Computed values

Pt2Ni3CoAl6 in Amm2 by rev-vdW-DF2 → electronic DOS in a window of about ±0.4 eV centered on the Fermi energy 0.473 states/eV per atom, spin polarization ratio near the Fermi energy -3.63 %, largest on-site spin moment 0.402 μB
Ti2Ru2CoCuAl2 in P-4m2, P-4m2 order with 33% unlike pairs by SOGGA → electronic DOS in a window of about ±0.4 eV centered on the Fermi energy 0.391 states/eV per atom
MnPdSb4 in P2/m, FM configuration by WC → electronic DOS in a window of about ±0.4 eV centered on the Fermi energy 0.475 states/eV per atom, spin polarization ratio near the Fermi energy -30.04 %, largest on-site spin moment 1.507 μB
TiNb3S8 in P-3m1, (0001) plane strained biaxially by -3%, remaining dimensions unchanged by r2SCAN+D3(BJ) → electronic DOS in a window of about ±0.4 eV centered on the Fermi energy 0.423 states/eV per atom, energy relative to the unstrained structure 25.34 meV per atom, average in-plane normal stress (+ tensile, − compressive) -7.231 GPa